DFT results

AgBi2O3F in P21/m / HSE06 / ΔE_f -1.1 eV/atom
Al7InB2N4As6 in Pm / SevenNet-0 (machine-learned potential) (remark: doubtful: it relaxed to a cell whose proportions differ from the given one's by over 8%) / ΔE_f -0.4 eV/atom